Crystal, Space group, Theory, Fermi-level density of states [per eV per atom]
Ag2ScZr2S6, P-31m, DFT-r2SCAN, 0.35
BaNi, "P63/mmc, No. 194", r²SCAN+rVV10, 0.67